DFT results

amorphous InGaZnO4 of low density (5.24 g/cm³), O atom (bonded to 2 In, 1 Ga and 1 Zn; to 1 In, 1 Ga and 2 Zn without the defect; 2.43 Å from the defect) at an O vacancy (charge +2; the missing O was bonded to 2 In and 1 Zn; nearest metals In at 2.0 Å, In at 2.1 Å, Zn at 2.3 Å, Ga at 3.1 Å and Zn at 3.2 Å) by LAK on r²SCAN geometries (remark: such values missed their lab check; a learned potential made the glass; includes a lasting rearrangement of the glass) => quadrupole coupling C_Q of ¹⁷O -3.38 MHz